First-principles data

(001)-oriented KLiAgSbS4 surface (#113) by r2SCAN+rVV10 → ionization potential 5.8 eV
cubic BAs (F-43m), (110) surface by r²SCAN → ionization potential 5.3 eV